Simulation summary

| Formula | Space group | System | Functional | Remark | Result |
|---|---|---|---|---|---|
| MgCN2 | R-3m | - | r²SCAN | - | magnetic moment per atom 0.00 Bohr magnetons per atom |
| SmAgO2 | R-3m, no. 166 | - | TASK | 4f levels left out | calculated energy difference ΔEg between the smallest direct and fundamental band gaps in TASK 0.71 eV |
| chalcopyrite MgSiAs2 | I-42d | temperature: 300, mass of: Si, mass: 116.2 | Boltzmann equation in r²SCAN, with Si's mass set to 116.2 | - | wave-like tunneling fraction of the lattice thermal conductivity at 300 K from the Boltzmann transport equation in r2SCAN with the mass of one element altered 0.84 %; Γ_4ph/Γ_total of heat-carrying phonons at 300 K (r2SCAN, BTE, mass of one element changed) 7.4 %; phonon mean free path at 50% cumulative lattice thermal conductivity at 300 K (BTE, r2SCAN, one element's mass changed) 160.4 nm; a-axis lattice thermal conductivity κ_lat at 300 K with mass substitution on one element (r2SCAN, phonon BTE) 14.63 W/(m·K); κl,b (300 K, BTE, r2SCAN, mass substitution on one element) 14.63 W/(m·K); r²SCAN Boltzmann transport lattice thermal conductivity κ_lat along c at 300 K with an artificial mass for one element 16.01 W/(m·K) |
| L11 NiCu | R-3m, no. 166 | - | r²SCAN, quasi-harmonic to first order | - | direction-averaged linear expansion coefficient αL(300 K) computed with the r2SCAN functional 12.7 ppm/K; mean linear CTE (300–1000 K, r2SCAN) 13.7 ppm/K; r2SCAN-calculated mean Grüneisen constant at 300 K 1.98; constant-volume thermal pressure coefficient at 300 K from the r2SCAN functional 7.12 MPa/K |